Computed values

Crystal	Symmetry	Case	Method	Computed band gap [eV]
ordered HfS0.5Se0.5Te	Cm	-1% biaxial strain in the (100) plane	PBE+D3(BJ)	0.00